First-principles data

At the DFT-PBEsol level, the (010) face of As<sub>3</sub>BGa<sub>3</sub>N in Cm (3.7 Å thin film) shows a surface energy σ of 0.27 J/m2.
At the DFT (LDA) level, BrCs<sub>4</sub>F<sub>3</sub> in Pmmm shows a m<sub>e</sub>* of 0.38 m_0.